Calculated properties

Q: What does HISS give for RbLiZnF₆ [P312] (remark: doubtful: a missing or small moment may come from starting with too little spin, or none)?
A: The lowest optical phonon at the zone centre (negative if imaginary) is -2275 cm⁻¹.

Q: What does PBEsol give for Sr₃Al₂O₆ [I4/mmm] (-0.8% (001) biaxial strain)?
A: The lowest optical phonon at the zone centre (negative if imaginary) is 100.1 cm⁻¹, the mean lattice thermal conductivity at 300 K is 8.687 W/(m K), the lattice thermal conductivity across the c axis at 300 K is 9.956 W/(m K), the lattice thermal conductivity along the c axis at 300 K is 6.149 W/(m K) and the mean lattice thermal conductivity at 300 K with a single isotope of each element is 8.716 W/(m K).

Task: estimate the r²SCAN result for TiNbGa₂As₂ [P4mm] (lattice fixed to that of TiNbSi₂As₂).
Answer: lowest optical phonon at the zone centre (negative if imaginary) 94.62 cm⁻¹

Q: What does r²SCAN give for CuSi2 [P4/mmm] (remark: doubtful)?
A: The lowest optical phonon at the zone centre (negative if imaginary) is 60.54 cm⁻¹.

Task: estimate the PBEsol result for TiVGe [Pmm2].
Answer: lowest optical phonon at the zone centre (negative if imaginary) 103.0 cm⁻¹, electron-phonon coupling constant λ 0.268 and electrons' mean free path at 300 K 5.775 nm

Task: estimate the r²SCAN result for NbAgCo₃Ni [R3m] (-0.75% (0001) biaxial strain).
Answer: lowest optical phonon at the zone centre (negative if imaginary) 123.5 cm⁻¹

Task: estimate the SevenNet-0 (machine-learned potential) result for NbRh₃Ge₂ [P4/mmm].
Answer: lowest optical phonon at the zone centre (negative if imaginary) -48.97 cm⁻¹

Q: What does PBEsol give for Cs₂OsO₂F₄ [C2/m] (under uniaxial strain of -2.4% in the [001] direction)?
A: The lowest optical phonon at the zone centre (negative if imaginary) is 53.92 cm⁻¹.